First-principles data

Formula  Space group  Case  Functional  Remark  Result
tetragonal PbTiO3  P4mm  C on O's site, on the 2c site with 2 Ti neighbours at a mean 1.97 Å  DD-RSH-CAM  -  highest stable charge 6 e
ferroelectric NbLiO3  #161  substitutional Ir impurity at the Li site (Ir_Li)  hybrid DFT (HSE06)  a further charge may be stable; the carriers may be the host's own; a charge may not be stable  highest stable charge 6 e
ordered Mg0.75Cd0.25Te  #215  substitutional Re impurity at the Mg site (Re_Mg), an ordered alloy  DD-RSH-CAM  a charge may not be stable  highest stable charge 3 e; lowest stable charge -1 e
wurtzite CdS  -  Li interstitial (Li_i)  r2SCAN+rVV10 with HSE06 band edges  a lower state may be missing  highest stable charge 1 e; lowest stable charge 0.00 e